bare C54-phase TiSi2(001), F atom (bonded to C, and to Ti of the surface; one of 2 alike) of intact adsorbed CF2, coverage 0.64 per nm²; r2SCAN+rVV10 (remark: the thin slab distorts; the surface is metastable, as it has a lower form; at best metastable, as a reacted form is lower); bond length F-C 1.46 Å; bond length F-Ti (to the surface) 2.37 Å; height above the adsorbate-free surface's top heavy atom 1.9 Å